Task: estimate the r2SCAN+rVV10 result for amorphous Sn0.35Si0.3In0.2Mg0.15O1.75 (remark: a learned potential made the glass).
Answer: dens. 5.016 g cm⁻³, Young's modulus of elasticity 102 GPa, ⟨CN_cation⟩ 5.10, average bond distance 1.975 Å and per-atom formation energy -2.27 eV/atom

Task: estimate the DFT-r2SCAN result for amorphous Hf78W22 oxide (remark: a learned potential made the glass).
Answer: static dielectric constant 14.8

Task: estimate the r2SCAN with HSE06's shift result for amorphous As11Ge6Se83 (remark: a learned potential made the glass; this method failed a lab check: Tauc gap, between like materials).
Answer: calculated Tauc bandgap Eg 1.59 eV

Task: estimate the r2SCAN with HSE06's shift result for amorphous In0.87Ge0.13O1.565 (remark: a learned potential made the glass).
Answer: refractive index at 633 nm 2.088

Task: estimate the r2SCAN+rVV10 result for amorphous In0.57Zn0.22Sn0.13Ga0.08O1.455 (remark: a learned potential made the glass).
Answer: dens. 6.491 g cm⁻³, Young's modulus of elasticity 106 GPa, ⟨CN_cation⟩ 5.25, average bond distance 2.097 Å and per-atom formation energy -1.74 eV/atom

Task: estimate the r2SCAN with HSE06's shift result for amorphous Zr0.38Nb0.33Hf0.29O2.165 (remark: a learned potential made the glass).
Answer: calculated Tauc bandgap Eg 4.36 eV and refractive index at 633 nm 2.195

Task: estimate the DFT-r2SCAN result for amorphous Sn0.72Mg0.28O1.72 (remark: a learned potential made the glass).
Answer: static dielectric constant 12.9

Q: What does r2SCAN+rVV10 give for amorphous Hf53Ge28Zn19 oxide (remark: a learned potential made the glass)?
A: The dens. is 7.385 g cm⁻³, the Young's modulus of elasticity is 115 GPa, the ⟨CN_cation⟩ is 5.46, the average bond distance is 2.018 Å and the per-atom formation energy is -2.84 eV/atom.

Q: What does r2SCAN+rVV10 give for amorphous SiLaYOxNy (Si:La:Y = 57:32:11, O:N = 81:19) (remark: a learned potential made the glass)?
A: The dens. is 4.330 g cm⁻³, the Young's modulus of elasticity is 91.0 GPa, the ⟨CN_cation⟩ is 5.23, the average bond distance is 2.131 Å and the per-atom formation energy is -2.98 eV/atom.

Task: estimate the DFT-r2SCAN result for amorphous Ge0.4Te0.22Se0.38 (remark: a learned potential made the glass).
Answer: static dielectric constant 18.4

Task: estimate the DFT-r2SCAN result for amorphous Ga0.36In0.32Zn0.32O1.34 (remark: a learned potential made the glass).
Answer: static dielectric constant 12.8

Q: What does DFT-r2SCAN give for amorphous Al0.83Hf0.1Si0.07O1.585 (remark: a learned potential made the glass)?
A: The static dielectric constant is 8.99.